Within r2SCAN-D4//ωB97X-D3(BJ), the gas-phase dissociative ionization e⁻ + Si(vinyl)F2 → Si(vinyl)F + F⁺ + 2 e⁻ (remark: not checked against measurements) is found to have a thermochemical threshold at 0 K of 22.84 eV. Within r2SCAN-D4//ωB97X-D3(BJ), the capture of a free electron by vapor-phase Mo(CO)(PF<sub>3</sub>) with dissociation to Mo(CO)⁻ + PF<sub>3</sub> (remark: not checked against measurements; a ground state's spin is unsure) is found to have a thermochemical threshold at 0 K of 0.88 eV. Within r2SCAN-D4//ωB97X-D3(BJ), the gas-phase dissociative electron attachment e⁻ + InMe3(OMe2) → InMe2(OMe2) + CH3⁻ (remark: not checked against measurements) is found to have a thermochemical threshold at 0 K of 2.65 eV. the gas-phase electron-impact dissociative ionization e + RuF(OH) → Ru(OH)⁺ + F + 2e was studied in PBE0-D3(BJ)//ωB97X-D3(BJ) (remark: not checked against measurements), where its thermochemical threshold at 0 K equals 12.70 eV. the gas-phase ion-pair formation e⁻ + MoCl5(NHtBu) → MoCl4(NHtBu)⁺ + Cl⁻ + e⁻ was studied in PBE0-D3(BJ)//ωB97X-D3(BJ) (remark: not checked against measurements; the neutral has a lower form), where its thermochemical threshold at 0 K equals 6.07 eV. the gas-phase dissociative ionization e⁻ + TaCl5(NHMe2) → TaCl4(NHMe2) + Cl⁺ + 2 e⁻ was studied in r2SCAN-D4//ωB97X-D3(BJ) (remark: not checked against measurements), where its thermochemical threshold at 0 K equals 16.89 eV. the gas-phase dissociative ionization e⁻ + PhCOOH → Ph⁺ + HOCO + 2 e⁻ (parent molecule: benzoic acid) was studied in PBE0-D3(BJ)//ωB97X-D3(BJ), where its thermochemical threshold at 0 K equals 12.79 eV. the gas-phase dissociative ionization e⁻ + SnH2(OH) → SnH2 + OH⁺ + 2 e⁻ was studied in r2SCAN-D4//ωB97X-D3(BJ) (remark: not checked against measurements), where its thermochemical threshold at 0 K equals 15.85 eV.